Q: What does PBE+D3(BJ) give for VSn2Se6 in P-3m1 (sheared by +1.12% between the [1-100] and [0001] axes)?
A: The magnetic moment per atom is 0.13 μ_B/atom.